Calculated properties

formula, case, method, remark, local s spin magnetization inside the PAW sphere [electrons], np↑ − np↓ within the atomic PAW sphere [electrons], d component of the site-projected spin magnetisation (PAW sphere) [electrons]
amorphous InGaZnO4, "In atom (neighbours O at 2.08, 2.11, 2.12, 2.19 and 2.27 Å; nearest metal Ga at 2.93 Å; 5.14 Å from the defect) at an O vacancy (charge +1; the missing O was bonded to 1 In, 2 Ga and 1 Zn; nearest metals Ga at 2.0 Å, In at 2.4 Å, Ga at 2.5 Å, Ga at 2.8 Å and Zn at 2.9 Å)", LAK on r2SCAN geometries, a learned potential made the glass; it may ionize in a larger cell; this form is never the stable one in HSE06, 0.004, 0.003, 0.001